First-principles data

Task: estimate the r2SCAN+rVV10 result for TaNbS2Cl2 (space group Pm).
Answer: mean width of the phonons, as a share of their frequency, in r2SCAN with dispersion forces at 300 K 0.3 %, ratio of the lattice thermal conductivity in r2SCAN with dispersion forces at 300 K in the best direction to that in the worst 24.4, free path beyond which half of the heat is carried at 300 K by the Boltzmann equation in r2SCAN 123.8 nm, mean lattice thermal conductivity with one isotope of each element at 300 K by the Boltzmann equation in r2SCAN 34.64 W/(m K), share of the heat-carrying phonons' scattering that is by four-phonon collisions at 300 K by the Boltzmann equation in r2SCAN 3 % and lattice thermal conductivity in r2SCAN with dispersion forces at 300 K in the best direction 59.9 W/(m K)

Task: estimate the Boltzmann equation in r2SCAN+rVV10 result for K2Ge2Se5 (space group C2/c, #15) (temperature: 300).
Answer: mean width of the phonons, as a share of their frequency, in r2SCAN with dispersion forces at 300 K 8.1 %

Q: What does r2SCAN+D4 give for Nb3SeBr7 (space group P3m1, #156)?
A: The mean width of the phonons, as a share of their frequency, in r2SCAN with dispersion forces at 300 K is 1.0 %, the ratio of the lattice thermal conductivity in r2SCAN with dispersion forces at 300 K in the best direction to that in the worst is 6.6, the free path beyond which half of the heat is carried at 300 K by the Boltzmann equation in r2SCAN is 53.2 nm, the mean lattice thermal conductivity with one isotope of each element at 300 K by the Boltzmann equation in r2SCAN is 3.89 W/(m K), the lattice thermal conductivity in r2SCAN with dispersion forces at 300 K in the best direction is 5.4 W/(m K) and the share of the heat-carrying phonons' scattering that is by four-phonon collisions at 300 K by the Boltzmann equation in r2SCAN is 4 %.

Q: What does r2SCAN+D4 give for AlGeTe3 (space group P-31m, #162)?
A: The mean width of the phonons, as a share of their frequency, in r2SCAN with dispersion forces at 300 K is 2.5 %, the ratio of the lattice thermal conductivity in r2SCAN with dispersion forces at 300 K in the best direction to that in the worst is 5.5, the free path beyond which half of the heat is carried at 300 K by the Boltzmann equation in r2SCAN is 44.4 nm, the mean lattice thermal conductivity with one isotope of each element at 300 K by the Boltzmann equation in r2SCAN is 3.82 W/(m K), the lattice thermal conductivity in r2SCAN with dispersion forces at 300 K in the best direction is 5.2 W/(m K) and the share of the heat-carrying phonons' scattering that is by four-phonon collisions at 300 K by the Boltzmann equation in r2SCAN is 5 %.